{"formula": "praseodymium tetraboride (PrB4)", "sg": "#127", "case": "(100) surface plane, d_slab = 3.6 Å", "xc": "GGA-PBEsol", "density of states N(E) averaged over approximately E_F ± 0.2 eV [states/eV per atom]": 1.597, "DOS spin polarization near E_F [%]": 76.22, "max. atomic spin moment m_s [μB]": 1.945}
{"formula": "Pd4Au3Al", "sg": "I4/mmm", "case": "neutral Al-on-Au antisite (next to 4 Al and 8 Pd), 32-atom cell, from the pure elements", "xc": "OFR2", "remark": "doubtful: it includes the strain energy of another functional's geometry", "energy of formation [eV]": -2.0}
{"formula": "titanium vanadium oxide (TiV3O8)", "sg": "#1", "case": "Al-for-vanadium substitution (Al_V) (site 1 of 3), 1/9 substitution", "xc": "r²SCAN", "a [Å]": 3.657, "unit cell dimension b [Å]": 6.286, "c lattice constant [Å]": 6.462, "doped-site bond distance d_avg, averaged over the 6 nearest neighbours [Å]": 1.908, "lattice volume change on a per-atom basis [%]": -0.690}
{"formula": "RuSbP", "sg": "#31", "case": "(010) surface plane, d_slab = 11.1 Å", "xc": "GGA-PBEsol", "surface energy σ [J/m²]": 1.9}